DFT results

crystal  symmetry  method  result
AcIrZn  P63/mmc  r²SCAN  DOS at the Fermi level (SOC included) 0.54 per eV per atom
K2NiF4-type MgRb2F4  I4/mmm, tetragonal  r²SCAN  modulus of rigidity 22.9 GPa; Young's modulus 59.0 GPa; Poisson's ratio 0.29; density ρ 3.98 g/cc; bulk modulus (K) 47.0 GPa; universal elastic anisotropy index 1.1